Computed values

r²SCAN+rVV10 gives C₉H₉BrO₃ (space group P2₁) a number of electrons in occupied 2p states per C atom of 2.7, a normalized first moment of the occupied C 2p projected density of states about the VBM of -5.08 eV, a number of electrons in occupied 1s states per H atom of 0.6, a normalized first moment of the occupied H 1s projected density of states about the VBM of -5.65 eV, a number of electrons in occupied 2p states per O atom of 4.4 and a normalized first moment of the occupied O 2p projected density of states about the VBM of -4.87 eV.

r2SCAN predicts that YTa₃C₄ (space group Cmmm) has a Bader volume averaged over Y sites of 11.6 Å^3, a Bader volume averaged over Ta sites of 11.3 Å^3 and a Bader volume averaged over C sites of 12.7 Å^3.

r2SCAN gives Cu₂CdO₃ (space group Pmmn) a calculated min. direct gap of 1.19 eV.

HSE06 gives Sr₂CaPtO₆ (space group P2₁/c) a calculated energy band gap of 0.31 eV.

r2SCAN predicts that Zn₃Al₁₂Ge (space group P4/mmm) has a Zn 3d projected DOS at the Fermi level (states/eV per Zn atom) of 0.019, an Al 3p projected DOS at the Fermi level (states/eV per Al atom) of 0.25, a Ge 4s projected DOS at the Fermi level (states/eV per Ge atom) of 0.11 and a Ge 4p projected DOS at the Fermi level (states/eV per Ge atom) of 0.27.

r2SCAN gives Ca2Au2Pb (space group P4/mbm) an elastic constant C11 of 82.4 GPa, an elastic constant C12 of 45.8 GPa, an elastic constant C13 of 43.4 GPa, an elastic constant C33 of 66.1 GPa, an elastic constant C44 of 29.8 GPa and an elastic constant C66 of 24.9 GPa.

r2SCAN predicts that Zr₄N₃ (space group C2/m) has an optical reflectivity R at 450 nm of 59 %, an optical reflectivity R at 550 nm of 60 %, an optical reflectivity R at 633 nm of 58 % and an optical reflectivity R at 650 nm of 57 %.

r2SCAN predicts that BaLa₂F₈ (space group P4/mmm) has a barium electric field gradient (V_zz) of -13.9 ×10²¹ V/m², an EFG asymmetry (Ba) of 0.00, a modulus of the barium nuclear quadrupole coupling e²Qq/h of 79.2 MHz, a position of the highest-frequency peak in the barium NQR spectrum of 39.6 MHz, a lanthanum electric field gradient (V_zz) of -6.52 ×10²¹ V/m² and an EFG asymmetry (La) of 0.78.